Computed values

ferroelectric LiNbO3 [R3c], +3.6% shear strain between [0001] and [1-100] | HSE06+BSE | lowest direct exciton binding energy: 0.589 eV | energy of the lowest optically active exciton: 4.607 eV | n at 589 nm including e–h interaction: 2.359 [lab value: unstrained LiNbO3 (R3c): refractive index 2.15 (at 1300 nm)]